Calculations on wurtzite AlN doped with Sc (33.3% of all cation sites), with the dopants filling adjacent c-planes in sequence (stress-free, Al32Sc16N48 cell, single domain) with HSE06 hybrid DFT yield an elastic constant C11 of 316 GPa, an elastic constant C12 of 127 GPa, an elastic constant C13 of 126 GPa, an elastic constant C33 of 269 GPa and an elastic constant C44 of 75 GPa.